DFT results

PBE+D3(BJ) gives GaAl4As5 [Imm2] a harmonic mean of the directional hole effective masses of 0.211 m0.
vdW-DF-C09 gives AlGaHfMoO$_{8}$ [Cm, #8] (+2.4% biaxial strain in the (010) plane) (remark: doubtful) an electron band mass of 2.19 m0.
PBEsol+SOC gives tin silicide (SnSi$_{2}$) [I4/mmm, #139] a N(E$_{F}$) of 0.472 states/eV per atom.
MACE-MPA-0 (machine-learned potential) gives intermetallic MgAu$_{4}$Sn [F$\bar{4}$3m, #216] a volume per atom of 20.7 Å³ per atom.